{"compound": "GePb3C3Sn", "space_group": "No. 6", "system": "-1% biaxial strain in the (100) plane", "method": "RPBE", "calculated electronic band gap [eV]": 0.00}